1. Mn3Ir3Co3PbSi2 [Imm2]: PBEsol (remark: doubtful: the cell and its end members may not have kept one structure) ΔH_mix relative to MnIrCoPb (F-43m) and MnIrCoSi (F-43m) 3.787 meV atom⁻¹